Calculated properties

Crystal	Space group	Case	Theory	Result
MnP-type MoAs	Pnma	(101) surface	the study of adsorption in BEEF-vdW (on RPBE's structures)	BEEF-vdW ensemble uncertainty in the O adsorption energy 0.18 eV; BEEF-vdW ensemble uncertainty in the N adsorption energy 0.17 eV; σ_BEEF-vdW(ΔE_ads(N) − ΔE_ads(O)) 0.16 eV
Mg4ZnSe5	P3m1	-	a fit to the RPA's screening (on r²SCAN's bands)	range-separation parameter of the model dielectric function 1.15 Å⁻¹
2H-AuAlO2	P63/mmc	-	r²SCAN+rVV10	crystal density 9.63 g/cc; decomposition energy ΔEd (compound minus competing phases) 19 meV atom⁻¹; cohesive energy Ec 5.44 eV/atom
BaIrIn2	Cmcm	-	r²SCAN	magnetization M 0.00 μB per atom
Ba7CaCu16O16	I-42m	-	r²SCANh	magnetization M 0.00 μB per atom
La4BiTe3	I4/mmm	-	r²SCAN	crystal density 6.82 g/cc; decomposition energy ΔEd (compound minus competing phases) 0 meV atom⁻¹; cohesive energy Ec 4.82 eV/atom; density of states at the Fermi level 0.59 per eV per atom
MgZn2S3	Cmc2_1	point defect O_i	the study of a defect (r²SCAN, against HSE06's band edges)	formation energy of the defect with the Fermi level at mid-gap, under growth conditions that favour it 2.04 eV; interstitial E_f at EF = Eg/2 (elemental chemical potential) -0.56 eV
Ag2AlBO4	I-4	-	HSE06	calculated direct gap Eg^dir 2.87 eV